crystal & space group & system & method & remark & result \\
\hline
hexagonal Re & P6$_{3}$/mmc & Ni substituting for Re at the I2 intrinsic stacking fault on (0001) & DFT (r2SCAN) & - & Q$_{Bader}$(Ni), site nearest the fault plane -0.16 e; nearest-neighbor distance of Ni on the site nearest the fault plane 2.699 Å; Bader charge on Ni in the bulk-like region far from the fault -0.19 e; nearest-neighbor distance of Ni far from the fault 2.694 Å; relaxation volume far from the fault -3.7 Å³ \\
clean NiSi(010) (Pnma setting, b the shortest axis) & - & surface Ni atom (bonded to 5 Si, and to As of the adsorbate; 0.1 Å below the adsorbate-free surface's top heavy atom) beside reacted AsH3 (split into AsH (on Ni and Si) and 2 × H (on Si)), at a coverage of 0.89/nm² & r²SCAN on r²SCAN+rVV10 geometries & the thin slab distorts; the surface is metastable, as it has a lower form; other products may be lower & Ni Bader charge (ground state) -0.28 e; Ni Bader charge (core-hole state, incl. hole charge) 0.05 e \\
single Ni atom on S-deficient freestanding monolayer 1H-NbS$_{2}$, one S atom removed from the top surface & - & as adsorbed, bottom-side approach & rev-vdW-DF2 & - & Q$_{B}$(Ni) 0.23 e; Hirshfeld moment on Ni 0.00 Bohr magnetons; total spin moment M$_{tot}$ 0 Bohr magnetons; shortest Ni-S distance 2.10 Å; shortest Ni-Nb distance 2.65 Å \\
pristine NiAl (110) facet & - & surface Ni atom (bonded to H, 6 Al and 4 Ni; level with the adsorbate-free surface's top heavy atom) beside intact adsorbed SiHMe3, at a coverage of 1.08/nm² & r²SCAN on r²SCAN+rVV10 geometries & - & Ni Bader charge (ground state) -1.41 e; Ni Bader charge (core-hole state, incl. hole charge) -0.61 e \\
TiN & Fm-3m & Ni migration by the vacancy mechanism, on N's site, paired with a vacancy of N & DFT (r2SCAN) & - & net Bader charge of the Ni atom in the transition state -0.97 e; magnetic moment of Ni at the transition state 0.0 Bohr magnetons; relaxation volume ΔV$_{rel}$ at the transition state 13.7 Å³; shortest Ni-N interatomic distance at the saddle point 1.86 Å; shortest Ni-Ti interatomic distance at the saddle point 2.24 Å \\
one nickel atom on an unsupported 1T-phase TiS$_{2}$ monolayer with one sulfur vacancy on the upper side & - & at its adsorption site for approach from above & r²SCAN+rVV10 & - & Q$_{B}$(Ni) 0.16 e; shortest Ni-S distance 2.13 Å; shortest Ni-Ti distance 2.49 Å \\
single Ni atom on suspended pristine single-layer h-BN, 2% biaxial tension applied & - & adsorbed state, relaxed & r²SCAN+rVV10 & - & Q$_{B}$(Ni) 0.18 e; Hirshfeld moment on Ni 0.00 Bohr magnetons; total spin moment M$_{tot}$ 0 Bohr magnetons; shortest Ni-N distance 1.83 Å; shortest Ni-B distance 2.27 Å \\
an extra Ni atom in organosilicate glass (SiCOH) with two methyl groups to three Si & - & charge +1, mean over cells & DFT (r2SCAN) & the glass is a bond-switching model & Bader charge of Ni at the start of migration 0.75 e; net spin moment at the initial site of the migration path 1 Bohr magnetons; nearest-neighbor distance of Ni in the initial state of migration 2.02 Å; strain energy of the glass in the initial state of migration 0.68 eV \\
trigonal Ta$_{2}$N & P$\bar{3}$1m & vacancy-mediated Ni diffusion, Ta-site substitutional–vacancy pair, vacancy also on the Ta site & DFT (r2SCAN) & - & net Bader charge of the Ni atom in the transition state -0.15 e; magnetic moment of Ni at the transition state 0.0 Bohr magnetons; relaxation volume ΔV$_{rel}$ at the transition state -2.2 Å³; shortest Ni-N interatomic distance at the saddle point 1.94 Å \\
one Ni atom on defect-free freestanding single-layer 1H-MoSe$_{2}$ & - & adsorbed state, relaxed & r²SCAN+rVV10 & - & Q$_{B}$(Ni) 0.25 e; Hirshfeld moment on Ni 0.00 Bohr magnetons; total spin moment M$_{tot}$ 0 Bohr magnetons; shortest Ni-Se distance 2.21 Å; shortest Ni-Mo distance 2.58 Å \\
cubic Al & Fm$\bar{3}$m & brittle cleavage along a (111) sheet of Ni solutes occupying Al lattice sites, 1 Ni per 4 primitive in-plane unit cells (planar density 3.63 × 10¹⁴ cm⁻²), electrically neutral cell, fracture plane between layers 2.30 Å apart, Ni inside the crystal before fracture & DFT (r2SCAN) & - & net Bader charge of nickel -1.10 e; minimum Ni-Al distance 2.7 Å; dilation normal to the plane of the sheet -0.21 Å \\
Cu & Fm-3m & Ni migration by the vacancy mechanism, on Cu's site, paired with a vacancy of Cu & DFT (r2SCAN) & - & net atomic charge of Ni from Bader analysis, lowest-energy state -0.08 e; Ni magnetic moment in the lowest-energy configuration 0.0 Bohr magnetons; defect relaxation volume in the ground state -4.9 Å³; closest Ni-Cu contact in the lowest-energy structure 2.51 Å \\
tetragonal AlTiN$_{2}$ & I4$_{1}$/amd & vacancy-mediated Ni diffusion, ordered alloy, substitutional on the N site, paired with a N vacancy & DFT (r2SCAN) & - & net atomic charge of Ni from Bader analysis, lowest-energy state -2.16 e; Ni magnetic moment in the lowest-energy configuration 0.01 Bohr magnetons; defect relaxation volume in the ground state 9.4 Å³; closest Ni-Al contact in the lowest-energy structure 2.12 Å; closest Ni-Ti contact in the lowest-energy structure 2.16 Å \\
RuAl & Pm-3m & Ni migration by the vacancy mechanism, on Al's site, paired with a vacancy of Al & DFT (r2SCAN) & - & net Bader charge of the Ni atom in the transition state -1.03 e; magnetic moment of Ni at the transition state 0.03 Bohr magnetons; relaxation volume ΔV$_{rel}$ at the transition state -1.9 Å³; shortest Ni-Ru interatomic distance at the saddle point 2.25 Å; shortest Ni-Al interatomic distance at the saddle point 2.32 Å \\
cubic ZrN & Fm$\bar{3}$m & vacancy-mediated Ni diffusion, Zr-site substitutional–vacancy pair, vacancy also on the Zr site & DFT (r2SCAN) & - & net Bader charge of the Ni atom in the transition state 0.28 e; magnetic moment of Ni at the transition state 0.0 Bohr magnetons; relaxation volume ΔV$_{rel}$ at the transition state 1.1 Å³; shortest Ni-N interatomic distance at the saddle point 1.96 Å \\
single Ni atom on S-deficient freestanding monolayer 1H-TaS$_{2}$, one S atom removed from the top surface & - & at its adsorption site for approach from above & rev-vdW-DF2 & - & Q$_{B}$(Ni) -0.32 e; Hirshfeld moment on Ni 0.00 Bohr magnetons; total spin moment M$_{tot}$ 0 Bohr magnetons; shortest Ni-Ta distance 2.50 Å \\